Calculated properties

LDA gives BaSrGeSe₄ (space group Pm) (remark: doubtful: it includes the strain energy of another functional's geometry) an excess enthalpy over a mechanical mixture of P21/m Ba₂GeSe₄ and P21/m Sr₂GeSe₄ of 8.373 meV per atom.